gas-phase dissociation W(CO)5(SMe2) → W(CO)4(SMe2) + CO
functional: ωB97M-V//ωB97X-D3(BJ)
remark: not checked against measurements
BDE at 0 K: 1.73 eV

the gas-phase dissociation SePhCl → SePh + Cl
functional: B2GP-PLYP-D3(BJ)//ωB97X-D3(BJ)
remark: not checked against measurements
BDE at 0 K: 2.48 eV

gas-phase dissociation GeMe2(NMe2) → GeMe2 + NMe2
functional: CCSD(T)//ωB97X-D3(BJ)
remark: not checked against measurements; a structure keeps a stray imaginary mode
BDE at 0 K: 2.09 eV

gas-phase dissociation Hf(NHtBu)(OMe)3 → Hf(OMe)3 + NHtBu
functional: ωB97M-V//ωB97X-D3(BJ)
remark: not checked against measurements
BDE at 0 K: 4.35 eV

gas-phase dissociation AlMe2(NC4H8) → AlMe2 + NC4H8, ligand: pyrrolidino
functional: ωB97M-V//ωB97X-D3(BJ)
remark: not checked against measurements
BDE at 0 K: 4.10 eV

the gas-phase dissociation P(SiMe3)Cl2 → P(SiMe3)Cl + Cl
functional: B2GP-PLYP-D3(BJ)//ωB97X-D3(BJ)
remark: not checked against measurements
BDE at 0 K: 3.31 eV

the gas-phase dissociation SeMePh → SePh + CH3
functional: CCSD(T)//ωB97X-D3(BJ)
remark: not checked against measurements
BDE at 0 K: 2.52 eV

the gas-phase dissociation Y(NCO)3 → Y(NCO)2 + NCO
functional: CCSD(T)//ωB97X-D3(BJ)
remark: not checked against measurements
BDE at 0 K: 5.35 eV